Calculated properties

cubic scandium oxide [Ia-3], N_O, charge state -1, C1 symmetry / RPBE at r2SCAN's lattice / average N–Sc bond length over 4 bonds to the defect N 2.067 Å